zero-bias junction of FE ZrO$_2$(001) (Pca2_1) with Ta-terminated TaN(111) on both sides, NaCl-type TaN strained onto a film of 8 cation planes, sharp-interface monodomain model, polarization relative to the cubic CaF₂-type structure
functional: r2SCAN+rVV10
remark: not checked against measurements
lower principal epitaxial strain of the electrode on the film (tensile positive): -2.2 %
maximum principal strain of the electrode matched to the film (tensile positive): -1.9 %

orthorhombic (Pca2_1) Hf$_{0.5}$Zr$_{0.5}$O$_2$(111) ferroelectric capacitor with Ru(0001) electrodes at zero bias, 6 cation planes thick, ordered alloy, at -2% biaxial strain, hcp Ru strained to fit the film, abrupt single-domain model, polarization counted from cubic fluorite
functional: r2SCAN+rVV10
remark: not checked against measurements
lower principal epitaxial strain of the electrode on the film (tensile positive): -2.1 %
maximum principal strain of the electrode matched to the film (tensile positive): 0.5 %